First-principles data

Task: estimate the DFT-LDA result for FeCo3B4 (space group Pm) (remark: doubtful: it includes the strain energy of another functional's geometry).
Answer: formation enthalpy -0.50 eV atom⁻¹

Task: estimate the DFT (PBEsol) result for SrCF (space group C2/m).
Answer: formation enthalpy -1.93 eV atom⁻¹

Q: What does HSE06 hybrid DFT give for Cd2Zn2S3Se (space group R3m)?
A: The formation enthalpy is -0.83 eV atom⁻¹.

Q: What does DFT-LDA give for Ag6ZnGa5 (space group C2/m) (remark: doubtful: it includes the strain energy of another functional's geometry)?
A: The formation enthalpy is 0.00 eV atom⁻¹.

Task: estimate the WC result for tetragonal SrHfO3 (space group I4/mcm) (remark: doubtful: it includes the strain energy of another functional's geometry).
Answer: formation enthalpy -3.46 eV atom⁻¹
When SrHfO3 (monoclinic) is measured, the formation enthalpy is -3.787 eV/atom.

Task: estimate the r2SCAN meta-GGA result for PbCd4Te5 (space group Imm2).
Answer: formation enthalpy -0.49 eV atom⁻¹

Task: estimate the LAK result for Be4Sn4P6BiSb (space group P1) (remark: doubtful: it includes the strain energy of another functional's geometry).
Answer: formation enthalpy -0.11 eV atom⁻¹

Q: What does DFT (PBEsol) give for Lu6In2S11O (space group P1)?
A: The formation enthalpy is -1.73 eV atom⁻¹.

Q: What does AM05 give for Sr2Pd3P3 (space group Immm) (remark: doubtful: it includes the strain energy of another functional's geometry)?
A: The formation enthalpy is -0.94 eV atom⁻¹.

Q: What does DFT-LDA give for Pd3NiSb8 (space group R-3) (remark: doubtful: it includes the strain energy of another functional's geometry)?
A: The formation enthalpy is -0.33 eV atom⁻¹.

Task: estimate the DFT (PBEsol) result for Sc2MnNi3 (space group P63/mmc).
Answer: formation enthalpy -0.41 eV atom⁻¹

Task: estimate the DFT-LDA result for Cd5S2Se3 (space group C2) (remark: doubtful: it includes the strain energy of another functional's geometry).
Answer: formation enthalpy -0.57 eV atom⁻¹